DFT results

SnSi₃CGe₃ (space group Pmm2, orthorhombic) by GGA-PBEsol => lattice parameter a 3.701 Å, b-axis lattice constant 7.777 Å, cell length c 5.344 Å, theoretical density 4.673 g/cm³, average nearest-neighbor distance 2.212 Å
WMoSi₄ (space group C2/m, monoclinic), +1.5% biaxial strain parallel to (001) by GGA-PBE => lattice parameter a 8.641 Å, b-axis lattice constant 3.274 Å, cell length c 6.427 Å, theoretical density 7.762 g/cm³, average nearest-neighbor distance 2.630 Å, shortest W–neighbor distance in the first coordination shell 2.634 Å
LFP (LiFePO₄) (space group I4̄, tetragonal), spin-restricted by GGA-PBEsol => lattice parameter a 4.295 Å, cell length c 8.828 Å, theoretical density 3.217 g/cm³, average nearest-neighbor distance 1.664 Å [measured: LiFePO4 (triphylite, Pnma): density = 3.595 g/cm³ (X-ray cell)]
SnPtS₄ (space group P2/m, monoclinic), +1% biaxial strain parallel to (001) by PBE+D3(BJ) => lattice parameter a 5.353 Å, b-axis lattice constant 3.665 Å, cell length c 6.225 Å, theoretical density 6.011 g/cm³, average nearest-neighbor distance 2.429 Å, shortest S–neighbor distance in the first coordination shell 2.402 Å
chalcopyrite AGSe by GGA-PBEsol => lattice parameter a 5.924 Å, cell length c 11.15 Å, theoretical density 5.696 g/cm³, average nearest-neighbor distance 2.477 Å, shortest Ga–neighbor distance in the first coordination shell 2.436 Å, first-shell Ga bond distance (max.) 2.436 Å [measured: a = 5.985, c = 10.9 Å (chalcopyrite, 298 K), density = 5.84 g/cm³ (chalcopyrite, X-ray)]
GeSi₃O₈ (space group C2, monoclinic) by DFT-LDA => lattice parameter a 6.948 Å, b-axis lattice constant 6.938 Å, cell length c 6.822 Å, theoretical density 2.877 g/cm³, average nearest-neighbor distance 1.623 Å, cell angle beta (conventional cell) 90.22 degrees
rutile ruthenium(IV) oxide by r2SCAN meta-GGA => lattice parameter a 4.483 Å, cell length c 3.113 Å, theoretical density 7.064 g/cm³, average nearest-neighbor distance 1.936 Å, shortest O–neighbor distance in the first coordination shell 1.936 Å, first-shell O bond distance (max.) 1.986 Å [measured: a = 4.51, c = 3.11 Å (tetragonal), density = 7 g/cm³]
ScMo2Cr (space group P2/m), +1% biaxial strain in the (100) plane by GGA-PBEsol => lattice parameter a 2.719 Å, b-axis lattice constant 4.351 Å, cell length c 5.267 Å, theoretical density 7.819 g/cm³, average nearest-neighbor distance 2.661 Å, shortest Cr–neighbor distance in the first coordination shell 2.642 Å
Ca₆MgTl (space group R3̄m, rhombohedral), -1.5% biaxial strain parallel to (0001) by r2SCAN meta-GGA => lattice parameter a 5.715 Å, cell length c 28.53 Å, theoretical density 2.897 g/cm³, average nearest-neighbor distance 3.470 Å, shortest Tl–neighbor distance in the first coordination shell 3.479 Å, first-shell Tl bond distance (max.) 3.499 Å
CuInF₄ (space group C2/m, monoclinic), -1.6% biaxial strain parallel to (001) by GGA-PBEsol => lattice parameter a 6.797 Å, cell length c 3.377 Å, theoretical density 5.118 g/cm³, average nearest-neighbor distance 2.056 Å, shortest In–neighbor distance in the first coordination shell 2.073 Å, first-shell In bond distance (max.) 2.156 Å
VHfS2Se2, sheet, +2% uniaxial strain along a shortest lattice vector by GGA-PBEsol => lattice parameter a 3.526 Å, b-axis lattice constant 5.979 Å, average nearest-neighbor distance 2.452 Å, separation of the outermost nuclei along the surface normal 3.074 Å, shortest Hf–neighbor distance in the first coordination shell 2.484 Å, first-shell Hf bond distance (max.) 2.664 Å
HfN (space group P63/mmc) by GGA-PBEsol => lattice parameter a 3.120 Å, cell length c 5.379 Å, theoretical density 14.10 g/cm³, average nearest-neighbor distance 2.248 Å [measured: HfN (Fm-3m): density = 14 g/cm³ (theoretical density)]
Ni₄GeSi₃ (space group Pm, monoclinic), -0.75% axial strain in the [001] direction by DFT-LDA => lattice parameter a 5.097 Å, b-axis lattice constant 3.376 Å, cell length c 5.481 Å, theoretical density 6.896 g/cm³, average nearest-neighbor distance 2.254 Å, shortest Ni–neighbor distance in the first coordination shell 2.233 Å
FeNbO4 (space group Cmmm) by GGA-PBEsol (remark: not the ground state) => lattice parameter a 6.523 Å, b-axis lattice constant 6.702 Å, cell length c 3.023 Å, theoretical density 5.346 g/cm³, average nearest-neighbor distance 1.981 Å
HfTiW₄ (space group F4̄3m, cubic) by GGA-PBE => lattice parameter a 7.547 Å, theoretical density 14.86 g/cm³, average nearest-neighbor distance 2.821 Å, shortest W–neighbor distance in the first coordination shell 2.667 Å, first-shell W bond distance (max.) 2.670 Å
titanium(III) oxychloride (TiOCl), isolated sheet by GGA-PBEsol => lattice parameter a 3.210 Å, b-axis lattice constant 3.990 Å, average nearest-neighbor distance 2.131 Å, separation of the outermost nuclei along the surface normal 4.930 Å, shortest Cl–neighbor distance in the first coordination shell 2.399 Å, first-shell Cl bond distance (max.) 2.399 Å